Computed values

At the DFT-r2SCAN level, LaPdCuAl in R3m shows a shear modulus G of 28.6 GPa, a Young's modulus of elasticity of 76.8 GPa, a ν of 0.34, a calculated density of 6.78 g/cm³, a bulk modulus under hydrostatic loading of 79.7 GPa and a universal elastic anisotropy (A_U) of 0.78.